Task: estimate the GGA-PBEsol result for Be3Zn3SeTe5 in P3m1.
Answer: lowest optical phonon at the zone centre (negative if imaginary) 29.06 cm⁻¹

Task: estimate the SevenNet-0 (machine-learned potential) result for ScAu2Ga7 intermetallic in I4/mmm, tetragonal.
Answer: lowest optical phonon at the zone centre (negative if imaginary) 36.83 cm⁻¹

Task: estimate the r²SCAN result for Zr8Ru3Zn in P4/mmm.
Answer: lowest optical phonon at the zone centre (negative if imaginary) 43.03 cm⁻¹

Q: What does EAM (force field) give for dhcp aluminum?
A: The lowest optical phonon at the zone centre (negative if imaginary) is 84.23 cm⁻¹.

Task: estimate the PET-OMAD-S (machine-learned potential) result for scandium hafnium nitride (Sc2HfN3) in P-3m1, trigonal.
Answer: lowest optical phonon at the zone centre (negative if imaginary) 142.3 cm⁻¹

Q: What does SevenNet-0+D3(BJ) (machine-learned potential) give for Al2Cd2SiGeO8F2 in C2, monoclinic?
A: The lowest optical phonon at the zone centre (negative if imaginary) is 35.66 cm⁻¹.

Q: What does PET-OMat-S (machine-learned potential) give for Mn2CoPt intermetallic in P4/mmm, tetragonal?
A: The lowest optical phonon at the zone centre (negative if imaginary) is 120.4 cm⁻¹.

Q: What does rev-vdW-DF2 give for HfSn2S2Se4 in P3m1?
A: The lowest optical phonon at the zone centre (negative if imaginary) is 19.72 cm⁻¹.

Task: estimate the GGA-PBEsol result for Mn2Zr2CGe2 in I4/mmm.
Answer: lowest optical phonon at the zone centre (negative if imaginary) 113.8 cm⁻¹

Q: What does SevenNet-l3i5 (machine-learned potential) give for Al4Au4TeSe7 in Pm, monoclinic?
A: The lowest optical phonon at the zone centre (negative if imaginary) is 31.65 cm⁻¹.

Task: estimate the GFN1-xTB (tight binding) result for W2Mo2S7Te in P3m1, trigonal (remark: doubtful: it relaxed to a cell whose proportions differ from the given one's by over 8%).
Answer: lowest optical phonon at the zone centre (negative if imaginary) 14.84 cm⁻¹

Q: What does GGA-PBEsol give for magnesium gallium selenide in P-42m, tetragonal?
A: The lowest optical phonon at the zone centre (negative if imaginary) is 73.34 cm⁻¹.